Q: What does CCSD(T)//ωB97X-D3(BJ) give for the gas-phase dissociative ionization e⁻ + InMe(O2CH) → InMe⁺ + O2CH + 2 e⁻ (remark: not checked against measurements)?
A: The thermodynamic threshold energy at 0 K is 10.50 eV.

Task: estimate the transition-state theory on optB88-vdW//r2SCAN+rVV10 (no better than guessing on published processes) result for the initial uptake of HfCl4 after the inhibitor ethanol (100 Pa; a full layer wherever it stays) on bare Co(0001) surface relative to amorphous SiO₂ with 4.1 OH nm⁻² (under 10 Pa of precursor) (remark: r2SCAN+rVV10 missed its lab check on sticking probabilities; first steps on ideal surfaces, not a film's selectivity; one patch of a glass that a learned potential made; the limits are for a further step that takes 1 s or no time; the slab has a lower form; this approach missed its lab check on selectivity; uptake on Co(0001) is rough).
Answer: lower limit of log10 r_uptake(Co(0001)) − log10 r_uptake(SiO₂) at 150 °C -10.5, lower limit of log10 r_uptake(Co(0001)) − log10 r_uptake(SiO₂) at 250 °C -11.7, lower limit of log10 r_uptake(Co(0001)) − log10 r_uptake(SiO₂) at 350 °C -12.4, upper bound on log10 of the uptake-rate ratio, Co(0001) to SiO₂, at 150 °C -6.6, upper bound on log10 of the uptake-rate ratio, Co(0001) to SiO₂, at 250 °C -6.2 and upper bound on log10 of the uptake-rate ratio, Co(0001) to SiO₂, at 350 °C -5.8

Q: What does PBE0-D3(BJ)//ωB97X-D3(BJ) give for the gas-phase dissociative ionization e⁻ + SnHEt2 → SnHEt + C2H5⁺ + 2 e⁻ (remark: not checked against measurements)?
A: The thermodynamic threshold energy at 0 K is 9.71 eV.

Q: What does ωB97M-V//ωB97X-D3(BJ) give for the gas-phase dissociation ZnMe(CH2SiMe3)⁺ → Zn(CH2SiMe3) + CH3⁺ (remark: not checked against measurements)?
A: The D(0 K) is 4.48 eV.